DFT results

BiPTe3 (R3m) was studied in HSE06+D3, where its average volume per atom equals 29.3 Å³ per atom.